Computed values

compound	case	method	remark	isotropic ¹⁷O hyperfine coupling a [MHz]	axial ¹⁷O hyperfine coupling b (A∥ = a + 2b) [MHz]	quadrupole coupling eQVzz/h of ¹⁷O [MHz]	net spin on the atom (in its Voronoi cell) [electrons]
monoclinic hafnium dioxide	copper substituting for hafnium, charge +1, spin 1, about C1 symmetry, nucleus: O with 3 Hf at 2.03 to 2.17 Å, 2.82 Å from the atom with the most spin	DD-PBE0 on HSE06 geometries	a lower, rearranged state exists; the ground state is unsure	-2.48	-2.65	1.72	0.028